Simulation summary

## amorphous SiO2 surface with 1.4 free OH/nm², etch step (*O)3Si(OH) + H2O(g) → (*O)2Si(OH)2 + *OH (H2O breaking the Si-O back bond), at the silicon atom originally bound to oxygen at 1.62, 1.64, 1.64 and 1.66 Å, with the 1.66 Å bond being cleaved, 1.45 nm² slab model
r2SCAN+rVV10 results
remark: this method missed its lab check on barriers; a higher saddle may lie on the way; one patch of a glass that a learned potential made; one site of one small amorphous model; other bonds change too; the surface is metastable, as it has a lower form
activation barrier (from the adsorbed state): 1.08 eV
transition-state energy (relative to the separated reactants): -0.07 eV
reverse barrier: 1.93 eV
overall barrier (largest rise from any state to a later one): 1.08 eV